Crystal  Symmetry  System  Functional  Result
WP2  C2/m  (100) surface, 3.7 Å film  DFT-PBE  ⟨dNN⟩ 2.438 Å; slab thickness between the outermost nuclei 1.929 Å; minimum nearest-neighbour distance 2.433 Å
monoclinic Al6P3Sb2As (100) surface  C2  12.3 Å film  DFT-PBE  ⟨dNN⟩ 2.435 Å; slab thickness between the outermost nuclei 11.07 Å; minimum nearest-neighbour distance 2.342 Å
monoclinic TiHfSSe3  Pm  two-dimensional crystal, 1 layer  PBE+D3(BJ)  ⟨dNN⟩ 2.531 Å; z_max − z_min of the atomic positions 3.257 Å; cell parameter a 3.583 Å; unit-cell edge length b 12.40 Å
cubic cadmium monoxide (110) surface  F-43m  14.6 Å film  DFT-PBE  ⟨dNN⟩ 2.181 Å; slab thickness between the outermost nuclei 12.71 Å; minimum nearest-neighbour distance 2.091 Å